{"compound": "orthorhombic Al1 In1 N2", "space_group": "Pmn2_1, orthorhombic", "system": "at 6 GPa", "method": "GW (G0W0@PBE)", "calculated Eg [eV]": 1.99, "observed": "Al0.5In0.5N (alloy, wurtzite, P63mc): optical gap = 2.56 eV (film, sputtered on sapphire, degenerate n-type 10^20-10^21 cm-3, Burstein-Moss shifted)"}
{"compound": "ScBi2FeO6", "space_group": "R3", "method": "GGA-PBEsol", "remark": "not the ground state; without LO-TO splitting", "ω_max(Γ) [cm⁻¹]": 633}
{"compound": "Mo2S2SeTe", "space_group": "P3m1", "method": "r²SCAN", "remark": "doubtful: it includes the strain energy of another functional's geometry", "E_form [eV atom⁻¹]": -0.70}
{"compound": "tetragonal Nb1 O6 Pb2 Ti1", "space_group": "P4/mmm, tetragonal", "system": "+1.2% biaxial strain in the (110) plane", "method": "GGA-PBEsol", "average volume per atom [Å³ per atom]": 12.8}
{"compound": "tetragonal Cs2 Cu2 Se4 Ti1", "space_group": "P4_2/mcm, tetragonal", "system": "at 0.5 GPa", "method": "GGA-PBEsol", "remark": "doubtful", "directionally averaged hole effective mass (harmonic mean) [m_e]": 1.375}
{"compound": "rhombohedral Al1 Li1 O6 Sn2", "space_group": "R3, rhombohedral", "system": "+2.4% biaxial strain in the (0001) plane, other dimensions held", "method": "GGA-PBEsol", "average electron effective mass [m_e]": 0.28}
{"compound": "rhombohedral Bi1 Li2 Nb1 O6", "space_group": "R3, rhombohedral", "system": "+2% uniaxial strain along [0001], other dimensions held", "method": "HSE06@PBE", "calculated Eg [eV]": 3.02}
{"compound": "trigonal Al2 Ga1 Ni2", "space_group": "P3m1, trigonal", "method": "GGA-PBEsol", "density of states N(E) averaged over approximately EF ± 0.2 eV [states/eV per atom]": 0.269}
{"compound": "In2Ga3AlN6", "space_group": "Cm", "method": "MACE-MPA-0 (machine-learned potential)", "B0 [GPa]": 146}
{"compound": "HgZnSe2", "space_group": "P3m1", "system": "on the lattice of HgZnS2", "method": "HSE", "calculated Eg [eV]": 1.19}
{"compound": "orthorhombic Nb1 O6 Sc1 Sr2", "space_group": "Pmm2, orthorhombic", "method": "GGA-PBEsol", "average electron effective mass [m_e]": 0.95}
{"compound": "monoclinic Co1 Ni4 Si4 Zr3", "space_group": "Pm, monoclinic", "method": "GGA-PBE", "density of states N(E) averaged over approximately EF ± 0.4 eV [states/eV per atom]": 0.683}